Eu2PtCuAl4 (Amm2)
functional: r2SCAN meta-GGA
longitudinal sound velocity vl (polycrystalline): 4.144 km s⁻¹
speed of sound (shear waves, polycrystal): 2.447 km s⁻¹
θD^el: 294.9 K

PdNi2Si2 (I4/mmm)
functional: SevenNet-l3i5 (machine-learned potential)
atomic volume: 13 Å^3/atom

W2MoCo3 (Pmm2), at 1.5 gigapascals
functional: r2SCAN+rVV10
atomic volume: 13 Å^3/atom

In5BAs4Sb2 (P3m1)
functional: PET-OMAD-S (machine-learned potential)
bulk modulus K: 52 GPa

AuCuIn2 (P-6m2)
functional: RPA@r2SCAN
ΔEf: 0.0 eV per atom

Cs2RbTl3I6 (C2/m)
functional: PBE0
calculated E_gap: 4.6 eV

Ni3Co4Al (P4/mmm)
functional: MACE-MPA-0 (machine-learned potential)
remark: without LO-TO splitting
top zone-centre optical mode: 313 cm^-1

Rh2CoRuAl4 (R-3m)
functional: PET-OMat-S (machine-learned potential)
isotropic shear modulus μ (Hill approximation): 109.5 GPa
isotropic Young's modulus in the Voigt–Reuss–Hill (VRH) scheme: 274.9 GPa
elastic stiffness c11: 336.6 GPa
elastic stiffness c12: 115.2 GPa
elastic stiffness c13: 110.4 GPa
elastic stiffness c33: 342.4 GPa